Computed values

| Compound | Space group | Case | Method | Result |
|---|---|---|---|---|
| BeCd<sub>2</sub>Te<sub>3</sub> | No. 156 | -2.4% biaxial strain in the (0001) plane | SevenNet-0+D3(BJ) (machine-learned potential) | energy relative to the unstrained cell 7.187 meV/atom; mean in-plane stress, positive in tension -1.583 GPa |
| SnHgBe2Te4 | P3m1 | - | PET-MAD-S 1.6 (machine-learned potential) | volume 29.9 Å³/atom |